Calculated properties

RPBE//rev-vdW-DF2 gives the reaction Ru(PhEt)(chd)* → Ru(cyclo[C(CHCH3)CHCHCHCHCH])(chd)* + H* on Ru(0001) (PhEt: ethylbenzene, chd: 1,3-cyclohexadiene) a transition-state energy referenced to the vapor-phase reactant of 0.84 eV.